Simulation summary

Mn2FeWO6 [P1, no. 1]; r2SCAN+U; electrons per atom (filled shells, O 2p) 5.1; band centre from the valence band top (filled shells, O 2p) -4.38 eV
Tl2Sc2SnS6 [C2/m]; r2SCAN+rVV10; electrons per atom (filled shells, Tl 6s) 1.9; band centre from the valence band top (filled shells, Tl 6s) -4.40 eV; electrons per atom (filled shells, Tl 6p) 0.9; electrons per atom (filled shells, Sc 3d) 1.6; electrons per atom (filled shells, Sn 5s) 1.1; band centre from the valence band top (filled shells, Sn 5s) -8.39 eV
Rh2Ga5 [C2/c, no. 15]; r²SCAN; electrons per atom (filled shells, Rh 4d) 8.4; band centre from the Fermi level (filled shells, Rh 4d) -3.27 eV; electrons per atom (filled shells, Ga 4s) 1.1; band centre from the Fermi level (filled shells, Ga 4s) -6.82 eV; electrons per atom (filled shells, Ga 4p) 1.9; band centre from the Fermi level (filled shells, Ga 4p) -4.27 eV
Hf2Pt2InBi [I-42d, no. 122]; r²SCAN; electrons per atom (filled shells, Hf 5d) 2.9; band centre from the valence band top (filled shells, Hf 5d) -2.50 eV; electrons per atom (filled shells, Pt 5d) 8.8; band centre from the valence band top (filled shells, Pt 5d) -4.05 eV; electrons per atom (filled shells, In 5s) 1.2; band centre from the valence band top (filled shells, In 5s) -6.07 eV
SrIr6Ge3Si [P-6m2]; r²SCAN; electrons per atom (filled shells, Ir 5d) 8.1; band centre from the Fermi level (filled shells, Ir 5d) -3.14 eV; electrons per atom (filled shells, Ge 4s) 1.4; band centre from the Fermi level (filled shells, Ge 4s) -9.55 eV; electrons per atom (filled shells, Ge 4p) 2.9; band centre from the Fermi level (filled shells, Ge 4p) -4.30 eV
C7H12CuN5S3 [P2_1/m, no. 11]; r2SCAN+rVV10; electrons per atom (filled shells, Cu 3d) 9.7; band centre from the valence band top (filled shells, Cu 3d) -0.94 eV; electrons per atom (filled shells, C 2p) 2.5; band centre from the valence band top (filled shells, C 2p) -6.08 eV; electrons per atom (filled shells, N 2p) 3.8; band centre from the valence band top (filled shells, N 2p) -6.02 eV
CaIrGe [P2_1/c, no. 14]; r²SCAN; electrons per atom (filled shells, Ir 5d) 8.4; band centre from the Fermi level (filled shells, Ir 5d) -2.49 eV; electrons per atom (filled shells, Ge 4s) 1.5; band centre from the Fermi level (filled shells, Ge 4s) -9.09 eV; electrons per atom (filled shells, Ge 4p) 3.2; band centre from the Fermi level (filled shells, Ge 4p) -3.40 eV
Tl2CrO4 (thallium chromate) [C2/m, no. 12]; r²SCAN; electrons per atom (filled shells, O 2p) 4.7; band centre from the valence band top (filled shells, O 2p) -2.46 eV
Sr3Cd8Ge4 [I4/mmm, no. 139]; r²SCAN; electrons per atom (filled shells, Cd 4d) 10; band centre from the Fermi level (filled shells, Cd 4d) -9.30 eV; electrons per atom (filled shells, Ge 4s) 1.7; band centre from the Fermi level (filled shells, Ge 4s) -8.58 eV; electrons per atom (filled shells, Ge 4p) 4.0; band centre from the Fermi level (filled shells, Ge 4p) -2.52 eV
W2Ir9Pd [P4/mmm, no. 123]; r²SCAN; electrons per atom (filled shells, W 5d) 4.8; band centre from the Fermi level (filled shells, W 5d) -4.05 eV; electrons per atom (filled shells, Ir 5d) 7.8; band centre from the Fermi level (filled shells, Ir 5d) -3.75 eV; electrons per atom (filled shells, Pd 4d) 9.2; band centre from the Fermi level (filled shells, Pd 4d) -3.44 eV
TmMoO4Br [P-1, no. 2]; r²SCAN; electrons per atom (filled shells, Tm 5d) 1.2; band centre from the valence band top (filled shells, Tm 5d) -3.92 eV; electrons per atom (filled shells, Mo 4d) 3.4; band centre from the valence band top (filled shells, Mo 4d) -5.42 eV; electrons per atom (filled shells, O 2p) 4.7; band centre from the valence band top (filled shells, O 2p) -3.76 eV
ScTi2GaC [P4/mmm, no. 123]; r²SCAN; electrons per atom (filled shells, Ga 4p) 2.7; band centre from the Fermi level (filled shells, Ga 4p) -2.21 eV; electrons per atom (filled shells, C 2p) 3.4; band centre from the Fermi level (filled shells, C 2p) -3.51 eV